trigonal GST-147, [112̄0] axis strained by +1.5%, remaining dimensions unchanged; r2SCAN+rVV10; min. optical phonon freq. at Γ (imag. as negative): -25.17 cm⁻¹
Ti₄PtLi (P4/mmm); DFT (PBEsol); min. optical phonon freq. at Γ (imag. as negative): 115.9 cm⁻¹